pyrite-type magnesium ditelluride by HSE06 hybrid DFT -> ΔE_f -0.72 eV per atom
Hf4AlP [I422] by r2SCAN+rVV10 -> ΔE_f -0.77 eV per atom
Mg5Au3 intermetallic [I4/mcm, No. 140] by r2SCAN meta-GGA -> ΔE_f -0.54 eV per atom
Hf2Pb intermetallic [P63/mmc, No. 194] by r2SCAN meta-GGA -> ΔE_f -0.05 eV per atom
MnFe3Al4 [P4/mmm] by r2SCAN meta-GGA -> ΔE_f -0.24 eV per atom
GaGe2Bi [I-42d, No. 122] by r2SCAN+rVV10 -> ΔE_f 0.11 eV per atom
Sr2ZnSn3 [P63/mmc] by r2SCAN meta-GGA -> ΔE_f -0.62 eV per atom
rubidium gadolinium palladium oxide RbGdPdO3 [C2/m, No. 12] by r2SCAN+rVV10 -> ΔE_f -2.20 eV per atom
potassium copper antimonide K2CuSb [Cmcm, No. 63] by r2SCAN+rVV10 -> ΔE_f -0.39 eV per atom
double perovskite Ba2ZnMoO6 by HSE06 hybrid DFT -> ΔE_f -2.38 eV per atom
Ni32Si32F [Cm], no spin by r2SCAN meta-GGA -> ΔE_f -0.46 eV per atom
ReO3-type scandium(III) fluoride, spin polarisation off by r2SCAN+rVV10 -> ΔE_f -4.27 eV per atom; vs experimental value: ScF3 (Pm-3m): formation enthalpy = -1629.2 kJ/mol (298 K)
AgCrHfS4 [Imma] by r2SCAN meta-GGA -> ΔE_f -1.20 eV per atom
Sr2MnSbO6 [I4/m] by r2SCAN+U -> ΔE_f -2.53 eV per atom
NbSeS [Pnma, No. 62] by r2SCAN+rVV10 -> ΔE_f -1.11 eV per atom
Pd6AuZn intermetallic [Fm-3m, No. 225] by r2SCAN meta-GGA -> ΔE_f -0.19 eV per atom